Relaxed structures from a DFT study of interstitial O near the interface of monoclinic ZrO2(001) on amorphous SiO2

They can include metastable forms and reference structures, such as a clean host or a free molecule. Learned potentials proposed many of the starting structures, and made any amorphous part.

A periodic cell (O179Si39Zr50, charge +2), relaxed in r2SCAN:
268
Lattice="11.5549 0 0 0.1303 11.6515 0 0 0 26.6745" pbc="T T T"
O 0.557 4.119 0.042
O 10.602 1.841 0.099
O 2.909 8.703 0.087
O 8.029 8.899 0.1
O 3.486 11.413 0.053
O 1.185 6.809 0.177
O 6.225 4.176 0.3
O 2.81 2.285 0.504
O 9.754 5.337 0.536
O 0.604 9.381 0.473
O 7.512 0.248 0.645
Zr 5.73 11.476 0.674
O 5.451 7.038 0.803
Zr 3.516 6.82 1.036
Zr 10.091 9.073 0.979
Zr 0.81 2.242 1.225
Zr 7.844 4.506 1.224
Zr 9.214 0.777 1.402
Zr 4.777 3.2 1.385
Zr 2.438 10.184 1.534
Zr 0.14 5.614 1.578
Zr 6.879 8.025 1.65
O 1.21 0.309 1.782
O 8.383 2.691 1.818
O 3.664 4.902 1.769
O 5.932 9.786 1.897
O 10.764 7.417 2.03
O 5.523 1.454 2.383
O 10.213 10.766 2.418
O 7.811 6.199 2.461
O 0.92 3.807 2.552
O 3.321 8.437 2.578
O 8.694 8.715 2.731
O 10.914 1.746 2.756
O 6.357 4.03 2.834
O 1.762 6.321 2.788
O 3.919 11.047 2.762
O 3.554 2.851 3.24
O 10.413 5.148 3.231
O 8.21 0.548 3.319
O 1.257 9.804 3.267
O 5.935 7.625 3.504
Zr 7.207 2.299 3.711
Zr 2.651 4.629 3.718
Zr 9.584 7.016 3.723
Zr 0.355 11.646 3.678
Zr 4.887 9.413 3.757
Zr 4.013 1.049 4.032
Zr 1.79 7.997 4.133
Zr 8.753 10.372 4.112
Zr 10.949 3.373 4.165
Zr 6.377 5.713 4.165
O 1.966 0.765 4.437
O 8.937 3.046 4.535
O 4.368 5.401 4.502
O 6.724 10.093 4.488
O 11.334 7.571 4.606
O 5.915 1.3 5.075
O 1.311 3.653 5.128
O 8.279 5.962 5.138
O 10.634 10.631 5.075
O 3.666 8.304 5.177
O 11.258 1.473 5.37
O 6.665 3.789 5.421
O 2.09 6.106 5.437
O 9.044 8.43 5.404
O 4.418 10.799 5.36
O 3.631 2.07 5.928
O 1.365 9.059 5.928
O 10.577 4.432 5.985
O 8.353 11.355 6.002
O 6.001 6.637 6.066
Zr 1.616 1.751 6.322
Zr 6.327 11.049 6.324
Zr 8.551 4.073 6.386
Zr 3.956 6.373 6.401
Zr 10.946 8.669 6.379
Zr 10 0.419 6.737
Zr 5.367 2.75 6.753
Zr 0.774 5.096 6.815
Zr 7.773 7.366 6.793
Zr 3.119 9.733 6.751
O 6.705 9.124 7.068
O 2.18 11.537 7.087
O 9.06 2.255 7.177
O 4.425 4.558 7.195
O 11.429 6.916 7.309
O 6.274 1.034 7.723
O 10.983 10.341 7.693
O 1.663 3.393 7.756
O 8.637 5.699 7.825
O 4.016 8.012 7.796
O 0.138 1.294 7.995
O 4.796 10.587 7.972
O 7.088 3.638 8.053
O 2.477 5.949 8.093
O 9.418 8.255 8.101
O 2.015 9.357 8.55
O 9.043 0.151 8.607
O 4.301 2.421 8.587
O 11.223 4.737 8.677
O 6.655 7.06 8.684
Zr 5.585 8.81 8.941
Zr 1.135 11.213 8.937
Zr 8.005 1.886 8.972
Zr 3.351 4.227 9.039
Zr 10.318 6.554 9.145
O 7.345 10.135 9.173
Zr 4.76 0.591 9.346
Zr 0.168 2.915 9.427
Zr 9.556 9.926 9.379
Zr 7.149 5.235 9.487
Zr 2.471 7.595 9.504
O 2.757 0.202 9.758
O 5.145 4.902 9.945
O 9.726 2.456 9.97
O 0.531 7.142 10.02
O 7.53 9.058 10.067
O 6.652 0.853 10.349
O 11.362 10.219 10.262
O 2.034 3.182 10.368
O 4.404 7.795 10.437
O 9.008 5.444 10.491
O 0.476 0.99 10.613
O 7.41 3.324 10.608
O 5.264 10.262 10.606
O 2.862 5.622 10.709
O 9.806 7.953 10.844
O 4.361 1.636 11.135
O 2.114 8.934 11.188
O 9.004 11.008 11.162
O 11.339 3.916 11.332
Zr 2.334 1.208 11.618
O 6.749 6.197 11.597
Zr 9.294 3.656 11.684
Zr 4.742 5.946 11.73
Zr 0.123 8.33 11.832
Zr 7.093 10.613 11.769
Zr 10.677 0.006 11.903
Zr 6.175 2.246 11.873
Zr 3.877 9.525 11.969
Zr 1.57 4.623 12.111
Zr 8.522 7.047 12.441
O 3.111 11.238 12.441
O 7.604 8.841 12.455
O 5.027 3.877 12.597
O 1.494 6.941 12.649
O 11.028 9.939 12.76
O 9.7 1.672 12.921
O 2.566 2.907 12.935
O 7.277 0.7 12.985
O 7.677 3.112 13.141
O 4.028 7.778 13.089
O 0.716 0.617 13.196
O 9.427 5.022 13.178
O 5.531 10.62 13.204
O 10.592 7.136 13.308
O 3.308 5.452 13.373
Si 4.018 3.104 13.649
O 4.788 1.597 13.695
O 0.477 4.838 13.728
Si 2.739 6.945 13.689
Si 8.305 1.747 13.768
Si 10.682 5.639 14.043
O 1.581 9.882 14.313
Si 5.047 0.065 14.359
O 8.137 7.086 14.426
Si 0.845 11.366 14.536
O 3.909 3.549 15.148
O 10.883 11.13 15.105
O 2.287 7.478 15.15
O 3.947 11.098 15.153
O 8.22 1.715 15.384
O 6.152 0.282 15.495
O 10.479 5.409 15.624
Si 1.599 8.879 15.616
O 9.041 9.243 15.632
O 1.539 0.394 15.768
Si 8.322 7.795 15.874
O 11.604 8.76 16.044
Si 10.436 9.906 16.092
Si 6.902 1.424 16.351
Si 2.922 11.206 16.387
O 6.007 2.777 16.532
O 6.866 7.95 16.521
Si 4.609 3.622 16.595
O 2.45 9.683 16.748
O 4.776 5.199 16.879
O 9.164 7 17.028
Si 10.367 5.923 17.157
O 3.44 0.33 17.627
O 3.522 2.99 17.595
O 0.203 6.617 17.599
O 10.309 10.496 17.569
O 4.642 7.775 17.718
O 7.216 0.802 17.803
Si 6.143 8.403 17.885
Si 4.241 6.224 18.026
O 6.371 9.994 17.969
O 2.66 6.091 18.238
O 10.108 4.779 18.309
Si 3.086 1.696 18.445
O 1.509 1.682 18.755
Si 1.22 6.469 18.846
Si 7.075 11.188 18.814
Si 10.132 10.743 19.149
O 6.709 7.777 19.283
O 5.028 5.746 19.353
O 8.53 10.814 19.445
O 10.787 0.446 19.537
O 1.319 7.856 19.65
O 3.999 1.737 19.757
Si 10.816 4.459 19.771
O 0.642 5.311 19.817
Si 0.385 1.51 19.918
O 11.171 2.915 20.038
O 10.835 9.533 19.971
O 5.99 11.49 19.972
Si 6.205 6.506 20.149
O 7.449 5.522 20.395
Si 0.728 9.055 20.53
O 1.823 10.263 20.502
Si 4.838 0.803 20.764
O 9.866 4.886 21.013
O 1.182 1.038 21.274
O 3.684 0.016 21.629
O 5.838 1.756 21.592
Si 8.39 5.04 21.617
O 5.542 6.886 21.593
Si 2.206 11.366 21.642
O 5.272 4.258 22.071
O 0.557 8.597 22.083
O 7.792 3.618 22.19
Si 6.285 3.044 22.428
Si 5.097 5.758 22.664
O 8.362 6.196 22.783
O 1.723 10.723 23.08
O 3.601 5.88 23.213
Si 0.77 9.431 23.447
O 6.103 2.538 23.971
O 6.054 5.885 23.969
O 10.895 9.884 24.039
Si 7.465 6.634 24.069
O 7.218 8.211 24.315
O 10.226 0.691 24.392
O 1.722 4.708 24.408
O 11.342 2.993 24.467
O 3.572 1.463 24.636
Si 3.233 5.19 24.632
O 1.378 8.481 24.616
O 8.383 10.481 24.55
O 10.797 5.517 24.808
Si 9.912 10.848 24.853
Si 4.849 2.46 24.959
O 4.161 3.919 25.048
Si 0.338 4.375 25.104
Si 11.199 1.612 25.248
Si 7.379 9.47 25.331
O 8.218 6.064 25.404
O 1.148 1.067 25.704
O 3.415 6.231 25.82
Si 9.777 6.237 25.829
O 6.044 10.258 25.771
Si 2.781 1.095 26.006
O 10.229 7.75 26.067
Si 1.416 8.295 26.21
O 5.278 1.839 26.42
O 10.053 10.847 26.483

A periodic cell (O179Si39Zr50, charge +2), relaxed in r2SCAN:
268
Lattice="11.5549 0 0 0.1303 11.6515 0 0 0 26.6745" pbc="T T T"
O 0.571 4.113 0.042
O 10.609 1.848 0.1
O 2.923 8.704 0.082
O 8.045 8.913 0.105
O 3.495 11.413 0.067
O 1.207 6.804 0.199
O 6.23 4.189 0.313
O 2.823 2.288 0.506
O 9.76 5.344 0.535
O 0.621 9.38 0.486
O 7.522 0.274 0.612
Zr 5.756 11.48 0.644
O 5.518 7.069 0.758
Zr 3.589 6.823 0.955
Zr 10.112 9.074 0.965
Zr 0.82 2.243 1.223
Zr 7.853 4.517 1.229
Zr 9.216 0.777 1.385
Zr 4.782 3.208 1.376
Zr 2.451 10.174 1.536
Zr 0.168 5.623 1.566
Zr 6.901 8.047 1.659
O 1.221 0.308 1.794
O 8.395 2.703 1.834
O 3.686 4.929 1.784
O 5.956 9.814 1.919
O 10.769 7.415 2.036
O 5.529 1.47 2.389
O 10.22 10.778 2.42
O 7.827 6.208 2.478
O 0.937 3.806 2.551
O 3.335 8.438 2.586
O 8.716 8.721 2.749
O 10.925 1.748 2.76
O 6.37 4.045 2.845
O 1.74 6.314 2.833
O 3.917 11.047 2.786
O 3.557 2.857 3.238
O 10.418 5.139 3.236
O 8.188 0.535 3.29
O 1.261 9.8 3.275
O 5.936 7.625 3.5
Zr 7.211 2.299 3.69
Zr 2.667 4.642 3.716
Zr 9.608 7.011 3.714
Zr 0.355 11.637 3.669
Zr 4.906 9.425 3.765
Zr 4.011 1.054 4.025
Zr 1.811 7.999 4.126
Zr 8.748 10.382 4.101
Zr 10.963 3.372 4.151
Zr 6.389 5.732 4.164
O 1.967 0.767 4.444
O 4.392 5.397 4.537
O 6.736 10.078 4.538
O 8.95 3.007 4.55
O 11.349 7.572 4.612
O 5.917 1.294 5.087
O 1.316 3.65 5.128
O 10.627 10.61 5.08
O 8.306 5.919 5.152
O 3.687 8.306 5.2
O 11.255 1.448 5.382
O 6.674 3.781 5.424
O 9.05 8.394 5.443
O 4.426 10.809 5.38
O 2.115 6.103 5.46
O 3.627 2.083 5.928
O 1.38 9.056 5.937
O 10.588 4.408 5.994
O 8.36 11.42 5.966
O 6.042 6.695 6.082
Zr 1.615 1.734 6.316
Zr 6.348 11.135 6.329
Zr 8.569 4.018 6.372
Zr 3.98 6.396 6.41
Zr 10.971 8.66 6.378
Zr 10.006 0.387 6.74
Zr 5.352 2.785 6.745
Zr 0.79 5.082 6.802
Zr 7.864 7.245 6.8
Zr 3.145 9.734 6.763
O 6.729 9.095 7.098
O 2.168 11.526 7.101
O 9.075 2.222 7.215
O 4.452 4.592 7.231
O 11.43 6.894 7.31
O 6.241 1.097 7.73
O 10.944 10.326 7.699
O 1.663 3.38 7.759
O 8.672 5.64 7.835
O 4.052 8.014 7.842
O 0.119 1.27 8.008
O 4.788 10.574 7.975
O 7.089 3.636 8.054
O 2.478 5.956 8.106
O 9.423 8.195 8.143
O 7.298 10.001 8.11
O 4.262 2.434 8.582
O 2.001 9.338 8.55
O 8.943 0.082 8.652
O 11.236 4.717 8.684
O 6.708 7.059 8.725
Zr 1.098 11.177 8.937
Zr 7.991 1.876 8.959
Zr 3.342 4.234 9.043
Zr 5.63 8.808 9.018
Zr 10.353 6.529 9.147
Zr 4.708 0.597 9.313
Zr 0.175 2.893 9.418
Zr 9.448 9.88 9.405
Zr 7.132 5.224 9.492
Zr 2.493 7.6 9.507
O 2.728 0.202 9.754
O 9.729 2.422 9.973
O 5.144 4.863 9.983
O 0.549 7.142 10.025
O 11.282 10.186 10.246
O 6.635 0.804 10.335
O 2.027 3.176 10.376
O 7.484 9.076 10.354
O 9.009 5.431 10.508
O 4.443 7.801 10.475
O 0.463 0.953 10.611
O 7.421 3.283 10.592
O 5.226 10.323 10.567
O 2.876 5.623 10.721
O 9.809 7.917 10.872
O 4.365 1.636 11.13
O 2.126 8.955 11.184
O 8.971 10.996 11.223
O 11.335 3.901 11.328
Zr 2.323 1.188 11.617
O 6.754 6.085 11.624
Zr 9.313 3.612 11.669
Zr 7.017 10.794 11.691
Zr 4.737 5.938 11.76
Zr 0.139 8.324 11.833
O 7.391 8.739 11.786
Zr 6.145 2.317 11.863
Zr 10.794 11.64 11.904
Zr 3.88 9.526 11.978
Zr 1.576 4.613 12.11
Zr 8.582 6.919 12.348
O 3.145 11.247 12.458
O 1.496 6.937 12.646
O 4.997 3.857 12.654
O 11.029 9.93 12.765
O 9.671 1.68 12.921
O 2.545 2.887 12.933
O 7.227 0.781 12.973
O 7.673 3.168 13.137
O 4.023 7.779 13.102
O 0.711 0.62 13.173
O 9.424 5.037 13.155
O 5.589 10.576 13.214
O 10.609 7.117 13.3
O 3.299 5.453 13.387
O 4.747 1.551 13.711
Si 3.982 3.049 13.679
O 0.474 4.799 13.718
Si 2.728 6.948 13.695
Si 8.278 1.799 13.773
Si 10.699 5.623 14.03
O 8.084 7.31 14.237
O 1.583 9.891 14.303
Si 5.055 0.023 14.363
Si 0.868 11.384 14.523
O 10.913 11.177 15.117
O 3.843 3.504 15.169
O 2.265 7.487 15.151
O 3.989 10.997 15.164
O 8.193 1.749 15.384
O 6.164 0.275 15.486
O 10.477 5.385 15.603
Si 1.574 8.889 15.608
O 9.02 9.336 15.585
O 1.607 0.424 15.713
Si 8.294 7.879 15.752
O 11.57 8.775 16.003
Si 10.429 9.945 16.079
Si 6.879 1.428 16.355
O 6.844 7.992 16.429
Si 2.942 11.193 16.374
O 5.968 2.771 16.527
Si 4.569 3.616 16.602
O 4.739 5.2 16.843
O 2.401 9.698 16.755
O 9.14 7.039 16.876
Si 10.33 5.963 17.112
O 3.466 0.339 17.596
O 3.496 3.004 17.625
O 0.157 6.667 17.574
O 10.308 10.499 17.57
O 4.64 7.776 17.664
O 7.194 0.804 17.804
Si 6.145 8.394 17.826
Si 4.213 6.235 17.988
O 6.369 9.983 17.951
O 2.627 6.131 18.186
O 10.059 4.832 18.274
Si 3.076 1.682 18.441
O 1.497 1.63 18.735
Si 1.19 6.498 18.81
Si 7.056 11.178 18.808
O 6.72 7.732 19.205
Si 10.116 10.742 19.151
O 4.996 5.748 19.314
O 8.513 10.808 19.434
O 10.759 0.449 19.543
O 1.298 7.869 19.639
Si 10.792 4.474 19.721
O 3.984 1.721 19.753
O 0.619 5.322 19.761
Si 0.368 1.509 19.9
O 11.164 2.927 19.958
O 10.815 9.533 19.977
O 5.965 11.469 19.962
Si 6.196 6.486 20.102
O 7.432 5.493 20.359
Si 0.713 9.06 20.535
O 1.8 10.275 20.499
Si 4.825 0.792 20.763
O 9.853 4.878 20.975
O 1.162 1.053 21.265
O 5.543 6.878 21.546
O 3.665 0.018 21.63
O 5.836 1.745 21.573
Si 8.379 5.03 21.588
Si 2.184 11.377 21.643
O 5.284 4.253 22.049
O 0.555 8.597 22.086
O 7.795 3.606 22.169
Si 6.288 3.033 22.414
Si 5.104 5.758 22.633
O 8.36 6.194 22.744
O 1.705 10.73 23.079
O 3.608 5.869 23.177
Si 0.765 9.429 23.456
O 6.064 5.898 23.934
O 6.107 2.517 23.952
Si 7.481 6.634 24.046
O 10.888 9.88 24.042
O 7.249 8.211 24.305
O 10.241 0.693 24.392
O 1.742 4.711 24.407
O 11.363 2.993 24.465
O 3.577 1.446 24.635
Si 3.259 5.192 24.612
O 1.376 8.482 24.627
O 8.386 10.494 24.558
O 10.819 5.518 24.81
Si 4.853 2.449 24.945
Si 9.916 10.855 24.86
O 4.176 3.908 25.018
Si 0.362 4.377 25.102
Si 11.211 1.616 25.25
Si 7.392 9.466 25.33
O 8.24 6.054 25.371
O 1.157 1.069 25.72
O 3.484 6.232 25.782
Si 9.791 6.238 25.823
O 6.046 10.239 25.768
Si 2.794 1.092 26.012
O 10.242 7.75 26.071
Si 1.422 8.284 26.223
O 5.283 1.841 26.413
O 10.069 10.854 26.487

A periodic cell (O179Si39Zr50, charge +2), relaxed in r2SCAN:
268
Lattice="11.5549 0 0 0.1303 11.6515 0 0 0 26.6745" pbc="T T T"
O 0.576 4.121 0.044
O 10.626 1.851 0.096
O 2.932 8.707 0.089
O 8.053 8.911 0.111
O 3.515 11.418 0.082
O 1.215 6.81 0.2
O 6.235 4.196 0.319
O 2.83 2.294 0.502
O 9.764 5.352 0.536
O 0.632 9.387 0.492
O 7.537 0.289 0.591
Zr 5.775 11.488 0.65
O 5.513 7.075 0.793
Zr 3.581 6.822 0.971
Zr 10.121 9.078 0.969
Zr 0.831 2.253 1.222
Zr 7.859 4.523 1.235
Zr 9.225 0.789 1.379
Zr 4.792 3.207 1.379
Zr 2.471 10.173 1.545
Zr 0.166 5.636 1.567
Zr 6.905 8.057 1.673
O 1.242 0.316 1.796
O 8.413 2.713 1.832
O 3.681 4.92 1.782
O 5.976 9.833 1.944
O 10.774 7.425 2.044
O 5.535 1.463 2.382
O 10.232 10.787 2.417
O 0.933 3.82 2.549
O 7.829 6.216 2.48
O 3.35 8.443 2.599
O 10.938 1.756 2.758
O 1.749 6.325 2.827
O 8.724 8.732 2.757
O 3.921 11.039 2.821
O 6.375 4.038 2.851
O 3.559 2.85 3.239
O 10.416 5.156 3.239
O 8.19 0.541 3.268
O 1.264 9.8 3.27
O 5.96 7.642 3.53
Zr 7.216 2.297 3.705
Zr 2.67 4.639 3.708
Zr 9.602 7.028 3.733
Zr 0.378 11.644 3.655
Zr 4.926 9.431 3.796
Zr 4.039 1.052 4.036
Zr 10.957 3.39 4.142
Zr 1.812 8.005 4.131
Zr 8.768 10.401 4.097
Zr 6.392 5.73 4.169
O 1.979 0.756 4.459
O 4.381 5.406 4.521
O 8.955 3.018 4.563
O 11.345 7.593 4.626
O 6.771 10.082 4.572
O 5.914 1.326 5.075
O 1.313 3.653 5.126
O 10.649 10.633 5.081
O 8.295 5.965 5.155
O 3.681 8.312 5.207
O 11.265 1.47 5.374
O 6.684 3.799 5.43
O 4.475 10.799 5.427
O 2.105 6.107 5.455
O 9.053 8.441 5.461
O 3.618 2.093 5.922
O 1.382 9.077 5.946
O 8.39 11.51 5.928
O 10.586 4.44 5.981
O 6.014 6.621 6.092
Zr 1.629 1.742 6.31
Zr 8.568 4.075 6.374
Zr 3.975 6.388 6.406
Zr 10.963 8.676 6.395
Zr 6.44 11.02 6.415
Zr 10.039 0.426 6.692
Zr 5.351 2.773 6.717
Zr 0.793 5.084 6.792
Zr 7.773 7.357 6.816
Zr 3.146 9.744 6.76
O 2.174 11.539 7.114
O 4.408 4.573 7.213
O 6.695 9.086 7.187
O 9.073 2.265 7.253
O 11.443 6.899 7.314
O 6.251 1.119 7.725
O 10.902 10.359 7.72
O 1.646 3.374 7.763
O 8.635 5.678 7.845
O 4.026 8.024 7.844
O 0.086 1.267 8.012
O 4.836 10.598 8.014
O 7.047 3.683 8.056
O 2.465 5.956 8.113
O 9.43 8.172 8.158
O 7.976 10.683 8.378
O 4.258 2.437 8.575
O 1.993 9.35 8.559
O 8.832 0.095 8.652
O 11.207 4.697 8.665
O 6.654 7.052 8.743
Zr 1.09 11.182 8.939
Zr 7.9 2.006 8.958
Zr 3.334 4.233 9.037
Zr 5.613 8.818 8.976
Zr 10.347 6.499 9.121
Zr 4.704 0.619 9.319
Zr 0.156 2.884 9.418
Zr 7.119 5.268 9.506
Zr 2.478 7.601 9.509
Zr 9.48 9.731 9.522
O 2.721 0.216 9.754
O 9.687 2.382 9.977
O 5.124 4.874 9.981
O 0.525 7.147 10.039
O 6.631 0.853 10.346
O 7.461 9.078 10.332
O 11.328 10.198 10.287
O 2.008 3.18 10.376
O 9.01 5.456 10.523
O 4.421 7.795 10.471
O 0.452 0.969 10.617
O 7.398 3.33 10.607
O 5.229 10.326 10.562
O 2.852 5.626 10.726
O 9.789 7.978 10.863
O 4.354 1.649 11.138
O 2.127 8.945 11.197
O 8.975 10.976 11.237
O 11.311 3.899 11.315
Zr 2.319 1.186 11.618
O 6.742 6.086 11.632
Zr 9.301 3.614 11.671
Zr 7.014 10.803 11.664
Zr 4.717 5.947 11.754
Zr 0.158 8.338 11.847
O 7.33 8.721 11.757
Zr 6.133 2.322 11.884
Zr 10.796 11.643 11.92
Zr 3.894 9.519 11.973
Zr 1.567 4.608 12.105
Zr 8.562 6.926 12.355
O 3.144 11.238 12.445
O 4.987 3.865 12.663
O 1.485 6.947 12.674
O 11.016 9.929 12.787
O 9.67 1.682 12.928
O 2.536 2.887 12.935
O 7.226 0.777 12.973
O 7.668 3.162 13.143
O 4.024 7.772 13.107
O 0.715 0.616 13.178
O 9.396 5.035 13.162
O 5.594 10.58 13.202
O 10.591 7.107 13.272
O 3.283 5.45 13.389
O 4.747 1.556 13.711
Si 3.97 3.053 13.684
O 0.449 4.787 13.702
Si 2.728 6.948 13.707
Si 8.275 1.793 13.777
Si 10.683 5.62 14.02
O 8.08 7.321 14.239
O 1.585 9.89 14.309
Si 5.061 0.022 14.356
Si 0.874 11.384 14.532
O 10.922 11.183 15.132
O 3.828 3.497 15.176
O 2.277 7.49 15.166
O 3.994 10.994 15.154
O 8.191 1.747 15.388
O 6.164 0.274 15.484
O 10.476 5.397 15.597
Si 1.583 8.892 15.618
O 9.03 9.338 15.588
O 1.62 0.428 15.713
Si 8.297 7.886 15.758
O 11.579 8.78 16.014
Si 10.436 9.949 16.089
Si 6.875 1.428 16.357
O 6.847 7.998 16.432
Si 2.956 11.198 16.371
O 5.962 2.77 16.525
Si 4.564 3.617 16.605
O 4.736 5.202 16.837
O 2.413 9.706 16.759
O 9.143 7.043 16.879
Si 10.335 5.967 17.11
O 3.486 0.35 17.586
O 3.496 3.012 17.637
O 0.164 6.667 17.57
O 10.308 10.5 17.579
O 4.644 7.778 17.665
O 7.19 0.807 17.807
Si 6.148 8.397 17.83
Si 4.218 6.237 17.988
O 6.371 9.987 17.955
O 2.633 6.134 18.193
O 10.065 4.835 18.27
Si 3.082 1.682 18.443
O 1.503 1.613 18.732
Si 1.193 6.504 18.811
Si 7.056 11.181 18.813
O 6.725 7.735 19.206
Si 10.116 10.746 19.16
O 5.007 5.745 19.307
O 8.513 10.814 19.441
O 10.759 0.454 19.55
O 1.298 7.879 19.632
Si 10.798 4.477 19.719
O 3.986 1.719 19.757
O 0.621 5.332 19.764
Si 0.374 1.51 19.9
O 11.18 2.932 19.95
O 10.817 9.54 19.987
O 5.965 11.467 19.968
Si 6.201 6.486 20.101
O 7.438 5.495 20.358
Si 0.717 9.066 20.539
O 1.804 10.281 20.502
Si 4.828 0.794 20.769
O 9.857 4.875 20.974
O 1.167 1.059 21.267
O 5.546 6.88 21.543
O 3.669 0.022 21.638
O 5.842 1.75 21.571
Si 8.384 5.032 21.588
Si 2.188 11.382 21.647
O 5.287 4.256 22.05
O 0.567 8.598 22.089
O 7.799 3.61 22.17
Si 6.291 3.037 22.415
Si 5.11 5.762 22.634
O 8.368 6.2 22.74
O 1.707 10.736 23.081
O 3.616 5.879 23.184
Si 0.771 9.432 23.459
O 6.074 5.902 23.931
O 6.113 2.519 23.952
Si 7.489 6.64 24.043
O 10.89 9.879 24.039
O 7.257 8.216 24.305
O 10.253 0.694 24.392
O 1.749 4.729 24.412
O 11.386 2.992 24.465
O 3.588 1.442 24.639
Si 3.268 5.201 24.619
O 1.385 8.491 24.631
O 8.392 10.497 24.564
O 10.821 5.516 24.81
Si 4.86 2.452 24.947
Si 9.924 10.857 24.861
O 4.18 3.91 25.011
Si 0.37 4.381 25.103
Si 11.229 1.614 25.248
Si 7.4 9.467 25.336
O 8.249 6.06 25.367
O 1.171 1.06 25.719
O 3.501 6.234 25.793
Si 9.797 6.243 25.823
O 6.054 10.234 25.779
Si 2.806 1.09 26.017
O 10.253 7.754 26.072
Si 1.43 8.293 26.228
O 5.292 1.847 26.414
O 10.08 10.856 26.487
